DFT results

## Al(N(CH₃)₂)Br* -> AlBr* + N(CH₃)₂* on D023-ZrAl₃(110), Al terminated
rev-vdW-DF2 results
TS Al···N distance (bond cleavage): 3.10 Å
ν‡ (magnitude of the imaginary frequency, fixed slab): 126 cm-1
transition-state net Bader charge of the adsorbate: -0.98 e
ΔE_ZPE‡ for the forward reaction: -0.05 eV